First-principles data

compound	symmetry	system	functional	remark	result
VFeSb	F4̄3m, cubic	(110) surface, 10.1 Å film	GGA-PBEsol	doubtful	surface energy γ 2.17 J/m^2
NiMg	Pm-3m	-	EAM (force field)	-	V/N 16.7 Å³/atom
AlIn₃P₄	P4̄3m, cubic	-	CHGNet 0.3.0 (machine-learned potential)	-	arithmetic mean of the Voigt and Reuss shear moduli 7.67 GPa; Young's modulus (Voigt–Reuss–Hill average) 21.70 GPa; energy relative to the composition-weighted average of InP and AlP in their F4̄3m forms -13.14 meV per atom; Poisson's ratio (Voigt–Reuss–Hill average) 0.414; H_V (empirical estimate) 1.158 GPa; polycrystalline longitudinal elastic wave velocity v_l 3.538 km/s
AgP₂BiS₆	-	Pb_P (site 1 of 2) in a sheet, 1 in 6	GGA-PBE	doubtful	net spin magnetisation per cell 0.496 μB; maximum local spin moment 0.036 μB
rhombohedral elemental antimony	-	As_Sb, 6.25% As	GGA-PBE	doubtful: the k-mesh, or the interpolation on it, may be too coarse	mean density of states in a window of roughly ±0.4 eV centred on E_F 0.197 states/eV per atom
Mg₂SSe	P3m1, trigonal	-	PET-OMAD-S (machine-learned potential)	-	formation energy -1.31 eV/atom
HgAl₂S₄	I4₁/amd, tetragonal	Tl_Hg, 1 in 4	MS2	doubtful	net spin magnetisation per cell 0.215 μB; maximum local spin moment 0.054 μB
Na₃LiAl₄O₈	C2, monoclinic	V_Na× (site 2 of 2), 32-atom cell	HSE	-	computed maximum gap around the Fermi energy 5.230 eV; computed E_gap (HOMO-LUMO) 0.139 eV; net spin magnetisation per cell 1 μB; maximum local spin moment 0.228 μB